| Compound | Case | Method | Remark | ΔE‡ relative to the separated reactants [eV] | Activation energy from the adsorbed state [eV] | ΔE_rxn (separated reactants → adsorbed products) [eV] | net reaction energy with reactants and products at infinite separation [eV] |
|---|---|---|---|---|---|---|---|
| amorphous SiO2 with 4.1×10¹⁴ OH/cm² | reaction O-H* + Ru(EtCp)2 → O-Ru(EtCp)* + EtCpH (Ru(EtCp)2 = bis(ethylcyclopentadienyl)ruthenium) at a full inhibitor layer of tris(dimethylamino)(methyl)silane (bound by SiMe(NMe2)3 + H* → SiC5H15N2* + C2H7N; 1.4 per nm²), less one molecule per cell,, in-plane cell area 1.45 nm² | ωB97M-V//r2SCAN+rVV10 | not checked against measurements; one patch of a glass that a learned potential made; the slab has a lower form | 1.10 | 2.35 | -0.15 | 1.62 |